Simulation summary

Q: What does ωB97M-V//r2SCAN+rVV10 give for the reaction O-H* + butanal → O-(butanal·H)* on amorphous HfO2 with 6.7×10¹⁴ OH/cm² (in-plane cell area 1.19 nm²) (remark: not checked against measurements; includes a surface proton's move; one patch of a glass that a learned potential made; other bonds change too)?
A: The reaction energy from the separated reactants to the adsorbed products is -0.60 eV.

Task: estimate the optB88-vdW//rev-vdW-DF2 result for the reaction Mo(PF3)6* → Mo(PF3)5* + PF3* on Si-terminated tetragonal MoSi2(112) precovered with 15.7 Si per nm² (1.65 nm² cell) (remark: this method puts whole depositions too far uphill; the surface itself rearranges; the layer rearranges into a lower form than its reference; the search may have missed a lower arrangement of the layer; the layer is metastable).
Answer: reaction energy for separately adsorbed reactants and products -0.79 eV

Task: estimate the r2SCAN+rVV10 result for the reaction BuSH → SBu* + H* (by S-H scission; BuSH = butanethiol) on Ge(100)-(2×1), with one H on each dimer atom (1.28 nm² cell) (remark: not checked against measurements).
Answer: reaction energy from the separated reactants to the adsorbed products -0.46 eV

Task: estimate the r2SCAN+rVV10 result for the etch step *TaCl3 + *Cl → TaCl4(g) (the Ta is an adatom, and takes Cl from the terrace) on Ta(110) with 3.3 Cl per nm² on its terrace (1.23 nm² cell) (remark: not checked against measurements; its electronic state is in doubt).
Answer: reaction energy with the products still adsorbed 0.92 eV

Task: estimate the RPBE//rev-vdW-DF2 result for the H-elimination step cyclo[CCH(O)CH2CH2CCHCH2CH2]* → cyclo[CCH(O)CH2CH2CCHCH2CH]* + H* on an Ru(0001) slab (remark: not checked against measurements).
Answer: reaction energy for separately adsorbed reactants and products -0.23 eV

Task: estimate the rev-vdW-DF2 result for CH2CCHCHCHCHCHCH(ads) → CHCHCHCHCHCHCCH(ads) + H(ads) on Al-terminated θ-phase CuAl2(001) (remark: not checked against measurements).
Answer: reaction energy for separately adsorbed reactants and products 0.42 eV

Q: What does rev-vdW-DF2 on r2SCAN+rVV10 geometries give for the reaction Si-C + HBr → Si-Br + H-C of one molecule with one Si-C bond in a-SiCN:H with 39 at.% H (modeled as Si36N22C28H54) (at a 1.91 Å scissile bond chosen as representative, where the attacked silicon has 1 N and 3 C ligands and the leaving carbon binds 4 Si, its other bonds at 99°, 102° and 108° to this one) (remark: the same calculation in r2SCAN+rVV10 missed its lab check on reaction energies; the glass is a bond-switching model; the molecule splits at another bond first)?
A: The reaction energy ΔE referenced to the isolated molecule and the bare glass, negative if favorable is 0.38 eV.

Task: estimate the RPBE//rev-vdW-DF2 result for the surface reaction Co(CH2CHCH2)* + H* → Co* + CH3CHCH2* on the Si-terminated CoSi2(111) surface (remark: this method puts whole depositions too far uphill).
Answer: reaction energy for separately adsorbed reactants and products 0.68 eV

Q: What does rev-vdW-DF2 give for SiHOC(CH3)(CHC(CH3)(O))* → SiOC(CH3)(CHC(CH3)(O))* + H* on Co/Si-terminated CoSi(100) (remark: not checked against measurements)?
A: The reaction energy for separately adsorbed reactants and products is 0.27 eV.

Q: What does HSE06-D3(BJ)//r2SCAN+rVV10 give for the reaction Cl* + BuSH → SBu* + HCl (BuSH = butanethiol) on α-cristobalite SiO2(101) slab terminated with chlorine at 4.9 atoms/nm² (in-plane cell area 1.63 nm²) (remark: not checked against measurements)?
A: The reaction energy from the separated reactants to the adsorbed products is -0.18 eV, the overall energy change of reaction from isolated reactants to isolated products is 0.16 eV and the desorption energy of the gaseous by-product is 0.34 eV.

Task: estimate the optB88-vdW//rev-vdW-DF2 result for the reaction CHNH2* → NH2* + CH* on Al/Co-terminated CoAl(110) (remark: not checked against measurements).
Answer: reaction energy for separately adsorbed reactants and products -0.69 eV

Task: estimate the optB88-vdW//rev-vdW-DF2 result for the reaction CHNC* → CNC* + H* on Co(0001) (remark: not checked against measurements).
Answer: reaction energy for separately adsorbed reactants and products 0.12 eV

Q: What does RPBE//rev-vdW-DF2 give for SiH2F* dissociation to SiH2* + F* over the Ru/Si-terminated CsCl-type RuSi(110) slab (remark: not checked against measurements)?
A: The reaction energy for separately adsorbed reactants and products is 0.84 eV.

Q: What does r2SCAN+rVV10 give for the reaction B-N + NH3 → B-NH2 + H-N of one molecule with one B-N bond in amorphous SiBCN (hydrogen content 8 at.%, cell composition Si28B24N54C8H10) (local geometry of one bond chosen for a low-lying saddle point: length 1.46 Å, target B attached to 1 N and 2 C, departing N attached to 1 B and 2 Si at 98° and 130° relative to the bond) (remark: this method missed its lab check on reaction energies; the glass is a bond-switching model; this glass's gap and easiest reactions may be those of defects; the attacked bond doesn't fully break)?
A: The reaction energy ΔE referenced to the isolated molecule and the bare glass, negative if favorable is -0.70 eV.

Task: estimate the r2SCAN+rVV10 result for the reaction imidazole → C3H3N2* + H* (by C-H scission, on the surface's metal atoms) on clean (100) surface of TiN (in-plane cell area 1.16 nm²) (remark: not checked against measurements; its electronic state is in doubt).
Answer: reaction energy from the separated reactants to the adsorbed products -0.96 eV

Q: What does RPBE//rev-vdW-DF2 give for the reaction Rh(C2H4)2(acac)* → Rh(CH3C(O)CHC(CH2)O)(C2H4)2* + H* on Rh(111) (acac: acetylacetonate) (remark: this method puts whole depositions too far uphill)?
A: The reaction energy for separately adsorbed reactants and products is -0.20 eV.